scalar-relativistic r2SCAN gives a pair of neutral Mo and Sb atoms in vacuum (most stable electronic state found, E = 0 for the dissociated atoms) (remark: not checked against measurements) an interaction potential at an internuclear distance of 1.4 Å of 50.36 eV, an interaction potential at an internuclear distance of 1.5 Å of 33.43 eV, an interaction potential at an internuclear distance of 1.6 Å of 21.93 eV, an interaction potential at an internuclear distance of 1.8 Å of 7.796 eV, an interaction potential at an internuclear distance of 2 Å of 1.512 eV and an interaction potential at an internuclear distance of 2.2 Å of -1.036 eV.

scalar-relativistic ωB97M-V predicts that a pair of neutral Sb and Pb atoms in vacuum (most stable electronic state found, E = 0 for the dissociated atoms) (remark: not checked against measurements) has an interaction potential at an internuclear distance of 0.9 Å of 578.3 eV, an interaction potential at an internuclear distance of 1 Å of 367.2 eV and an interaction potential at an internuclear distance of 1.1 Å of 234.3 eV.

scalar-relativistic CCSD(T) predicts that a pair of neutral Cd and Ta atoms in vacuum (most stable electronic state found, E = 0 for the dissociated atoms) (remark: not checked against measurements; lacks spin-orbit coupling, which matters here) has an interaction potential at an internuclear distance of 1.1 Å of 164.1 eV, an interaction potential at an internuclear distance of 1.2 Å of 106.7 eV, an interaction potential at an internuclear distance of 1.3 Å of 70.41 eV, an interaction potential at an internuclear distance of 1.4 Å of 47.00 eV, an interaction potential at an internuclear distance of 1.5 Å of 31.71 eV and an interaction potential at an internuclear distance of 1.6 Å of 21.60 eV.

scalar-relativistic MP2 predicts that a pair of neutral F and Sb atoms in vacuum (most stable electronic state found, E = 0 for the dissociated atoms) (remark: not checked against measurements) has an interaction potential at an internuclear distance of 0.2 Å of 8435.2 eV, an interaction potential at an internuclear distance of 0.25 Å of 5192.2 eV, an interaction potential at an internuclear distance of 0.3 Å of 3416.2 eV, an interaction potential at an internuclear distance of 0.35 Å of 2380.2 eV, an interaction potential at an internuclear distance of 0.4 Å of 1715.6 eV and an interaction potential at an internuclear distance of 0.45 Å of 1248.9 eV.

scalar-relativistic LDA gives an isolated pair of neutral Sr and Rh atoms (lowest electronic state found, relative to the separate atoms) (remark: not checked against measurements) an interaction potential at an internuclear distance of 2.2 Å of -3.639 eV.

scalar-relativistic ωB97M-V predicts that a pair of neutral Si and Ge atoms in vacuum (most stable electronic state found, E = 0 for the dissociated atoms) (remark: not checked against measurements) has an interaction potential at an internuclear distance of 1.1 Å of 43.92 eV, an interaction potential at an internuclear distance of 1.2 Å of 28.68 eV, an interaction potential at an internuclear distance of 1.3 Å of 18.33 eV, an interaction potential at an internuclear distance of 1.4 Å of 11.19 eV, an interaction potential at an internuclear distance of 1.5 Å of 6.284 eV and an interaction potential at an internuclear distance of 1.6 Å of 2.976 eV.

scalar-relativistic MP2 predicts that a pair of neutral Be and Y atoms in vacuum (most stable electronic state found, E = 0 for the dissociated atoms) (remark: not checked against measurements) has an interaction potential at an internuclear distance of 2.2 Å of 0.637 eV and an interaction potential at an internuclear distance of 2.4 Å of 0.409 eV.

scalar-relativistic CCSD(T) predicts that a pair of neutral Ne and Bi atoms in vacuum (most stable electronic state found, E = 0 for the dissociated atoms) (remark: not checked against measurements; lacks spin-orbit coupling, which matters here) has an interaction potential at an internuclear distance of 2.6 Å of 0.478 eV, an interaction potential at an internuclear distance of 2.8 Å of 0.256 eV, an interaction potential at an internuclear distance of 3 Å of 0.133 eV, an interaction potential at an internuclear distance of 3.25 Å of 0.055 eV and an interaction potential at an internuclear distance of 3.5 Å of 0.019 eV.